DFT results

formula	symmetry	system	functional	⁶⁹Ga quadrupolar coupling constant C_Q [MHz]	N↑ − N↓ in the atom's Voronoi cell [electrons]
wurtzite gallium(III) nitride	P63mc, no. 186	Mn–Si defect pair (Mn_Ga–Si_Ga), charge +1, spin 2, about Cs symmetry, nucleus: Ga with 4 N at 1.93 to 1.95 Å, 3.23 Å from the atom with the most spin, mean of 2 alike	DD-PBE0 on HSE06 geometries	-2.41	0.013